DFT results

model native oxide of Cu: Cu₂O(100), bridging OH coverage 5.6 per nm², reaction [C2H5O]* + HfCl4 → Cl* + [C2H5O]HfCl3 at a full inhibitor layer of ethanol (bound by EtOH + OH* → C2H5O* + H2O; 5.6 per nm²), less one molecule per cell,, 1.43 nm² cell by HSE06-D3(BJ)//r²SCAN+rVV10 (remark: not checked against measurements; other bonds change too) → reaction energy (from the separated reactants to the separated products) -0.58 eV
a-Al₂O₃ with a surface OH coverage of 7.2 per nm², reaction Hf(NEtMe)4 → Hf(NEtMe)3* + NEtMe* (Hf(NEtMe)4 = tetrakis(ethylmethylamido)hafnium), 2.22 nm² cell by HSE06-D3(BJ)//r²SCAN+rVV10 (remark: not checked against measurements; one patch of a glass that a learned potential made; the slab has a lower form) → reaction energy (from the separated reactants to the adsorbed products, with the surface annealed) -1.50 eV
bare Ru(0001), reaction Hf(NMe2)4 → Hf(NMe2)3* + NMe2* (Hf(NMe2)4 = tetrakis(dimethylamido)hafnium) at a full inhibitor layer of benzaldehyde (bound by benzaldehyde → C7H5O* + ½ H2; 2.5 per nm²), 1.57 nm² cell by optB88-vdW//r²SCAN+rVV10 (remark: not checked against measurements; the inhibitors move aside, over an unknown barrier) → reaction energy (from the separated reactants to the adsorbed products) 0.02 eV
the reaction CH2CCH2* → CH2C* + CH2* on Cu(111) by RPBE//rev-vdW-DF2 (remark: not checked against measurements) → reaction energy (each species adsorbed separately) 1.06 eV
methylated amorphous SiO2 (a model of SiOCH), with 2.8 Si-CH3 and 1.4 OH per nm², carrying the product of O-H* + Ru(C6H6)(chd) → O-Ru(C6H6)(chd·H)*, reaction Ru(C6H6)(chd·H)* + H2 → RuH(C6H6)(chd·H)* + H* (with that H on an atom that held the fragment), 1.45 nm² cell by r²SCAN+rVV10 (remark: not checked against measurements; a product has no bond to the surface, and might desorb; one patch of a glass that a learned potential made; other bonds change too; the slab may have a lower form) → reaction energy (from the separated reactants to the adsorbed products) -0.41 eV
organosilicate glass (SiCOH) with 25% of its bridges as Si-CH₂-Si (Si₃₂C₁₆O₄₈H₃₂ model), reaction Si-C + H2O → Si-OH + H-C of one molecule with one Si-C bond, mean over 3 typical bonds by r²SCAN on r²SCAN+rVV10 geometries (remark: the same calculation in r2SCAN+rVV10 missed its lab check on reaction energies; the glass is a bond-switching model) → reaction energy (from the free gas and the empty glass, negative if favourable) -0.16 eV
SiO_ads → O_ads + Si_ads step on the Si-terminated NiSi₂(111) surface by rev-vdW-DF2 (remark: not checked against measurements) → reaction energy (each species adsorbed separately) 1.06 eV
HF_ad → F_ad + H_ad on RhSi(011) (MnP-type, Si-terminated, axes b < a < c) by rev-vdW-DF2 (remark: not checked against measurements) → reaction energy (each species adsorbed separately) -1.58 eV
SiH₂OC(CH₃)(CHC(CH₃)(O))(ads) → SiHOC(CH₃)(CHC(CH₃)(O))(ads) + H(ads) on Co(0001) by r²SCAN+rVV10//rev-vdW-DF2 (remark: not checked against measurements) → reaction energy (each species adsorbed separately) -0.21 eV
TiN(111), with a full layer of O in the places of the next N, and H on one O in three, carrying the product of Mo(CO)6 → Mo(CO)5* + CO, reaction Mo(CO)5* + H2 → Mo(CO)4(H2)* + CO, 0.93 nm² cell by RPBE//r²SCAN+rVV10 (remark: not checked against measurements; the precursor's own reaction is doubtful) → reaction energy (from the separated reactants to the adsorbed products) 0.92 eV, reaction energy (from the separated reactants to the separated products) 0.86 eV, desorption energy of the gaseous product -0.06 eV
clean Si(001)-2×1, strained by −1.5% in its plane, reaction Si2H6(g) → SiH3* + SiH3* (dissociative adsorption; the two halves go to facing atoms of two dimer rows) at whichever two nearby dimer atoms give the lowest path (bare Si and bare Si), 2.29 nm² cell by rev-vdW-DF2//r²SCAN+rVV10 (remark: not checked against measurements; a state with two lone dangling bonds may have a lower, spin-polarized form) → reaction energy (from the separated reactants to the product) -1.75 eV
bond scission in SiHBr* yielding SiH* + Br* on Si-terminated TiSi(210) (axes chosen so that b < c < a) by optB88-vdW//rev-vdW-DF2 (remark: not checked against measurements) → reaction energy (each species adsorbed separately) -0.02 eV